Calculated properties

At the PBEsol level, Sr2Mn2OSe2F2 (I4/mmm) (at 12 GPa) shows a volume of 14.1 Å³/atom. According to r2SCAN, Zr$_4$GaN$_2$S (P-6m2) has a formation energy of -1.55 eV/atom. According to mTASK, 3R-CuAlO$_2$ has a theoretical band gap of 2.63 eV. At the LDA level, VFeCoZn intermetallic (F-43m) shows a density of states within about 0.2 eV of the Fermi level of 0.306 states/eV per atom and a mean Fermi velocity of 2.008 10⁵ m/s. As measured, MgGa (I41/a) has a formation enthalpy of -21.07 kJ/mol (derived from measured fusion and liquid mixing enthalpies, fusion and mixing calorimetry). At the MS0 level, MgGa intermetallic (Cmcm) shows a formation energy of -0.16 eV/atom. At the PBEsol level, La$_3$Y$_3$InGa$_2$Ge$_3$ (C2) shows a density of states within about 0.4 eV of the Fermi level of 0.745 states/eV per atom, a shear modulus (Hill average) of 40.28 GPa, a Young's modulus (Hill average) of 100.8 GPa, a highest zone-centre vibration of the computed cell of 193.7 cm⁻¹, an energy of mixing from LaYGaGe and LaYInGe in the Amm2 structure of 5.175 meV/atom and a Poisson's ratio (Hill average) of 0.252. According to LAK, Au2PdZn (P4/mmm) (remark: doubtful) has a mean Fermi velocity of 9.159 10⁵ m/s. At the r2SCAN level, V2Al (Cmcm) (+2% biaxial strain in the (010) plane) shows a lattice constant a of 4.335 Å, a lattice constant b of 9.145 Å, a lattice constant c of 4.245 Å, a density of 5.086 g/cm³, a mean distance to the nearest neighbour of 2.567 Å and a shortest distance from V to its first shell of neighbours of 2.549 Å. According to HSE06, hafnium molybdenum germanide (HfMoGe) (Pnma) (under biaxial strain of +1.5% in the (100) plane) has a theoretical band gap of 0.00 eV. At the MS0 level, BeZnCd$_2$S$_2$Se$_2$ (Pm) shows a hole mass (harmonic mean over directions) of 0.424 m_e and an energy of mixing from BeCdSSe and ZnCdSSe in the Pmc21 structure of 9.616 meV/atom. At the PBEsol level, SrPbCl4 (P4/mmm) shows a bulk modulus of 41 GPa. According to r2SCAN, InAl$_3$N$_3$P (Pm) (under biaxial strain of -0.75% in the (001) plane) has an energy relative to the unstrained cell of 1.560 meV/atom and a mean in-plane stress, positive in tension of -2.298 GPa.